* LaYTa2O8 (C2, monoclinic): DFT (PBE) reciprocal of the direction-averaged inverse hole effective mass 1.901 m_0
* KLaTi2O6 (I-42m, tetragonal): DFT (PBE) (remark: doubtful) reciprocal of the direction-averaged inverse hole effective mass 1.233 m_0
* Cs2FI (P4/mbm): WC reciprocal of the direction-averaged inverse hole effective mass 0.850 m_0
* ZrSiC2 (P63mc): DFT (PBE) reciprocal of the direction-averaged inverse hole effective mass 0.755 m_0